First-principles data

Q: What does r²SCAN+D3(BJ)-ATM give for Au$_{2}$Sb (Fm-3m, No. 225)?
A: The volume is 22.8 Å³ per atom.